First-principles data

crystal, system, method, aluminum–bromine distance for the bond that the reaction forms [Å], Al–Br Mayer BO (bond made in the reaction)
"post-reactive complex for SiBr3CH3 + Al(CH3)3 → SiBr2(CH3)2 + Al(CH3)2Br (ligand exchange, gas phase)", multiplicity = 1, ωB97X-D3(BJ), 2.31, 0.97